crystal & symmetry & case & functional & result \\
\hline
ordered Sn0.75Ge0.25O2 & #21 & - & BLYP & effective mass of electrons 0.24 m_e \\
Cu4PtU & #216 & - & r²SCAN & computed minimum direct band gap 0.287 eV \\
Nb5W2 & #166 & on the lattice of V5W2 & PET-MAD-S 1.6 (machine-learned potential) & Hill-averaged shear modulus G_H 98.77 GPa; VRH-averaged elastic modulus E 273.9 GPa; elastic stiffness coefficient c11 526.4 GPa; elastic stiffness coefficient c12 332.8 GPa; elastic stiffness coefficient c13 344.7 GPa; elastic stiffness coefficient c33 528.6 GPa \\
Ti2SnN & P63/mmc & - & r²SCAN & R(589 nm) 53.80 %; refractive index at 589 nm 3.164; extinction coefficient k at 589 nm 3.171; refractive index at 193 nm 1.671; extinction coefficient k at 193 nm 2.347 \\